| Compound | Symmetry | Case | Method | Remark | Result |
|---|---|---|---|---|---|
| Cr2PdB2 | Immm | - | HSE06 | not the ground state; doubtful | density of states within about 0.2 eV of the Fermi level 0.343 states/eV per atom |
| Ga2In6N | #225 | - | WC | doubtful | density of states within about 0.2 eV of the Fermi level 0.309 states/eV per atom |
| NiTaSrAs2 | #119 | - | rMS-RPBEl | - | density of states within about 0.2 eV of the Fermi level 0.779 states/eV per atom |
| titanium diselenide | #160 | - | rVV10 | - | density of states within about 0.2 eV of the Fermi level 0.715 states/eV per atom; mean Fermi velocity 1.488 10⁵ m/s |
| BiNiO3 | R-3c | - | OFR2 | - | density of states within about 0.2 eV of the Fermi level 0.404 states/eV per atom |
| Ir7Cu | #225 | -1% biaxial strain in the (001) plane | OFR2 | - | density of states within about 0.2 eV of the Fermi level 1.339 states/eV per atom |
| Cd3ZnS3Se | P4/mmm | - | WC | - | density of states within about 0.2 eV of the Fermi level 0.202 states/eV per atom |
| SnPd4Ag | #216 | - | rMS-RPBEl | - | density of states within about 0.2 eV of the Fermi level 0.573 states/eV per atom |
| VTiCSi | #164 | -0.8% uniaxial strain along [0001] | LDA | - | density of states within about 0.2 eV of the Fermi level 0.445 states/eV per atom |
| UPtSn | P-62m | - | r2SCAN | - | density of states within about 0.2 eV of the Fermi level 0.782 states/eV per atom; spin polarisation near the Fermi level 72.87 %; largest spin moment on one atom 2.578 μB |
| Al4CuPtCa2 | #38 | - | PBEsol | - | density of states within about 0.2 eV of the Fermi level 0.397 states/eV per atom; shear modulus (Hill average) 43.79 GPa; Young's modulus (Hill average) 107.4 GPa; Poisson's ratio (Hill average) 0.227; longitudinal speed of sound in a polycrystal 5.034 km/s; transverse speed of sound in a polycrystal 2.993 km/s |
| Tm2O2Te | #164 | - | PBEsol | - | density of states within about 0.2 eV of the Fermi level 3.141 states/eV per atom; spin polarisation near the Fermi level -94.70 %; largest spin moment on one atom 1.599 μB |
| FeNb3Zr | #160 | - | LDA | - | density of states within about 0.2 eV of the Fermi level 0.984 states/eV per atom |
| CoCe2Ge | #11 | on the lattice of Ce2IrGe | PBEsol | - | density of states within about 0.2 eV of the Fermi level 2.385 states/eV per atom; spin polarisation near the Fermi level 27.35 %; largest spin moment on one atom 0.294 μB |
| MoPt2S4Se2 | #187 | - | GFN1-xTB (tight binding) | doubtful: this method may have relaxed the cell to another structure than the given one | density of states within about 0.2 eV of the Fermi level 1.118 states/eV per atom |
| 1T-niobium diselenide | #164 | - | MS-PBEl | - | density of states within about 0.2 eV of the Fermi level 0.588 states/eV per atom; mean Fermi velocity 4.682 10⁵ m/s |
| NiPtAl2 | P4/mmm | +1.5% shear strain between [100] and [001] | LDA (VWN) | - | density of states within about 0.2 eV of the Fermi level 0.414 states/eV per atom; mean Fermi velocity 6.638 10⁵ m/s |
| Cu4NiCo5 | #156 | - | r2SCAN | - | density of states within about 0.2 eV of the Fermi level 0.712 states/eV per atom; spin polarisation near the Fermi level -60.29 %; largest spin moment on one atom 1.951 μB |
| In2NiIr2Zr3Mg | #38 | - | LDA | - | density of states within about 0.2 eV of the Fermi level 0.625 states/eV per atom |
| L11 CuPt | - | -0.8% biaxial strain in the (10-10) plane | PBEsol | - | density of states within about 0.2 eV of the Fermi level 0.427 states/eV per atom; mean Fermi velocity 7.335 10⁵ m/s; energy relative to the unstrained cell 2.222 meV/atom; mean in-plane stress, positive in tension -3.139 GPa |
| In3CuNd | #107 | - | HSE06 | - | density of states within about 0.2 eV of the Fermi level 0.252 states/eV per atom; spin polarisation near the Fermi level -1.88 %; largest spin moment on one atom 3.094 μB |
| B20 chromium monogermanide | #198 | spins tetrahedral | HSE06 | - | density of states within about 0.2 eV of the Fermi level 0.363 states/eV per atom; largest spin moment on one atom 2.590 μB |
| ZnRu3Si2 | #123 | - | PBEsol | - | density of states within about 0.2 eV of the Fermi level 0.631 states/eV per atom |
| TiSc2O | #194 | - | HSE06 | - | density of states within about 0.2 eV of the Fermi level 0.549 states/eV per atom |